Computed values

| compound | symmetry | method | result |
|---|---|---|---|
| Ce2HoYN4 | P2/m | r²SCAN | Ho–N nearest-neighbor distance 2.46 Å; Y–N nearest-neighbor distance 2.47 Å; Ce–N nearest-neighbor distance 2.50 Å |
| K3CeP2S8 | #14 | r2SCAN+rVV10 | P–S nearest-neighbor distance 2.00 Å; Ce–S nearest-neighbor distance 2.89 Å; K–S nearest-neighbor distance 3.10 Å |
| La6AgAl2 | #71 | r²SCAN | minimum Al–Al interatomic distance 2.62 Å; La–Al nearest-neighbor distance 3.15 Å; La–Ag nearest-neighbor distance 3.28 Å |
| RbNa3Ag2Sb2 | Pm | r2SCAN+rVV10 | Ag–Sb nearest-neighbor distance 2.70 Å; Na–Sb nearest-neighbor distance 3.19 Å; minimum Na–Na interatomic distance 3.32 Å; Rb–Ag nearest-neighbor distance 3.44 Å |
| TaNbVW | #216 | r²SCAN | Nb–V nearest-neighbor distance 2.78 Å; Ta–V nearest-neighbor distance 2.78 Å; Ta–W nearest-neighbor distance 2.78 Å |
| Ca2Pd4Ge3Si | #115 | r²SCAN | Pd–Ge nearest-neighbor distance 2.48 Å; Pd–Si nearest-neighbor distance 2.48 Å; Ca–Pd nearest-neighbor distance 3.24 Å |
| SrCa2ZnN | #123 | r2SCAN+rVV10 | Ca–N nearest-neighbor distance 2.44 Å; Sr–N nearest-neighbor distance 2.60 Å; Sr–Zn nearest-neighbor distance 3.45 Å |
| BaFe2Cl8 | #15 | r2SCAN+U+rVV10 | Fe–Cl nearest-neighbor distance 2.21 Å; Ba–Cl nearest-neighbor distance 3.13 Å |
| C7H4NO4Rh | P21/c | r2SCAN+rVV10 | H–C nearest-neighbor distance 1.08 Å; C–O nearest-neighbor distance 1.15 Å; N–O nearest-neighbor distance 1.35 Å; Rh–C nearest-neighbor distance 1.83 Å |
| SrMgAg4 | #216 | r²SCAN | minimum Ag–Ag interatomic distance 2.82 Å; Mg–Ag nearest-neighbor distance 3.33 Å; Sr–Ag nearest-neighbor distance 3.33 Å |
| Cu3TiO4 | P21/c | r2SCAN+U | Cu–O nearest-neighbor distance 1.81 Å; Ti–O nearest-neighbor distance 1.92 Å |
| K3Cu2InF9 | #12 | r2SCAN+U | Cu–F nearest-neighbor distance 1.96 Å; In–F nearest-neighbor distance 2.06 Å; K–F nearest-neighbor distance 2.73 Å |